First-principles data

According to BEEF-vdW, W<sub>2</sub>Ru<sub>7</sub>Co (#156) (+6.75% shear strain between [1-100] and [0001]) has a net magnetic moment μ of 0.05 μ_B/atom.
At the DFT-LDA level, LaMnAl<sub>6</sub> (#123) (spins ferromagnetic) shows a net magnetic moment μ of 0.25 μ_B/atom.
According to r2SCAN meta-GGA, Co<sub>4</sub>Cu (#87) (on the lattice of Ir4Cu) has a net magnetic moment μ of 1.57 μ_B/atom.
According to v2-sregTM, Fe<sub>5</sub>Sn (#164) (-4.5% biaxial strain in the (0001) plane) has a net magnetic moment μ of 1.84 μ_B/atom.
At the DFT-LDA level, NdSBr (#129) shows a net magnetic moment μ of 1.04 μ_B/atom.
At the LDA+U level, CoB<sub>2</sub>PbO<sub>6</sub> (#148) shows a net magnetic moment μ of 0.30 μ_B/atom.
According to v2-sregTM, FeGa (#221) has a net magnetic moment μ of 0.34 μ_B/atom.
According to HSE06 hybrid DFT, CuCr<sub>2</sub>IO<sub>6</sub> (#146) has a net magnetic moment μ of 0.60 μ_B/atom.
According to r2SCAN meta-GGA, Y<sub>3</sub>MnAl<sub>3</sub>SiGe (#174) (spins ferromagnetic) has a net magnetic moment μ of 0.25 μ_B/atom.
At the DFT (PBEsol) level, NpFe2Ge2 (I4/mmm) (remark: doubtful) shows a net magnetic moment μ of 0.54 μ_B/atom.
According to r2SCAN meta-GGA, ScMnCl<sub>5</sub> (#15) has a net magnetic moment μ of 0.71 μ_B/atom.
At the optB86b-vdW level, Fe4C2AsSe (P-6m2) shows a net magnetic moment μ of 0.50 μ_B/atom.
At the r2SCAN meta-GGA level, NiFe2Se4 (C2/m) (-2.25% biaxial strain in the (001) plane, other dimensions held) shows a net magnetic moment μ of 0.62 μ_B/atom.
According to MVS, Zr<sub>2</sub>Mn<sub>6</sub>B (#225) (spins up-up-down) (remark: doubtful) has a net magnetic moment μ of 0.59 μ_B/atom.
According to PBEsol+SOC, CrH<sub>3</sub> (#221) has a net magnetic moment μ of 0.56 μ_B/atom.
At the optB86b-vdW+U level, hexagonal U<sub>3</sub>O<sub>8</sub> (started as Amm2) shows a net magnetic moment μ of 0.18 μ_B/atom.